We ran HSE06 on r2SCAN geometries on an O atom (bonded to 2 In, 1 Ga and 1 Zn; 2.96 Å from the defect) at interstitial H (charge -1; as H on metal; nearest metals Ga at 1.6 Å, In at 2.5 Å, In at 2.8 Å, In at 3.1 Å and Ga at 3.2 Å) in a-InGaZnO₄ (remark: such values missed their lab check; a learned potential made the glass; usually not the lowest form at this charge) and found that its ¹⁷O quadrupolar coupling constant C_Q is -3.40 MHz. When monoclinic (P21/c) Hf0.5Zr0.5O2 with V on 12.5% of the cation sites and N on 6.25% of the anion sites (stress-free, one quasi-random Hf14Zr14V4O60N4 cell) is calculated with r2SCAN+rVV10 (remark: not checked against measurements), the min(apc, bpc, cpc) is 5.096 Å, the intermediate edge length of the pseudocubic cell is 5.133 Å and the largest pseudocubic lattice parameter is 5.332 Å.